Cs2SrSnI6 (C2/m) by r2SCAN meta-GGA -> mean atomic volume 47 Å3/atom